First-principles data

When LiC2O2 [C2/m] is calculated with DFT (r2SCAN), the Pugh's ductility index (B/G) is 2.74, the longitudinal wave velocity is 5.89 km/s, the transverse acoustic velocity is 2.92 km/s, the Debye velocity is 3.28 km/s, the Debye temp. is 439 K and the κ_min is 1.3 W/(m·K).
When La4SnTeSe2 [Imma] is calculated with hybrid DFT (HSE06), the calculated SOC-corrected band gap is 0.00 eV.
When Li3NdTb2Se6 [C2/m] is calculated with hybrid DFT (HSE06) (remark: 4f levels left out), the calculated lowest direct bandgap is 2.81 eV.
We ran r²SCAN+rVV10 on SrCeCuSe2S [Cmcm] and found that its energy above hull (E_hull) is 3 meV per atom, its cohesive energy E_c is 4.99 eV per atom and its mass density is 5.46 g/cm³.